Simulation summary

When orthorhombic Co3NiSi8 (space group Cmmm, orthorhombic) (+2% uniaxial deformation along [100]) is calculated with DFT-PBE, the volume is 13 Å^3/atom.